[r2SCAN] Sr2Zn3CdGe2Si2 in C2 (remark: doubtful: the cell and its end members may not have kept one structure): mixing energy relative to SrZn₂GeSi and SrCd₂GeSi in the I4mm structure = 13.39 meV atom⁻¹
[SOGGA] monoclinic CdZnSrGeSi in C2, no. 5 (remark: doubtful: the cell and its end members may not have kept one structure): mixing energy relative to SrZn₂GeSi and SrCd₂GeSi in the I4mm structure = 26.82 meV atom⁻¹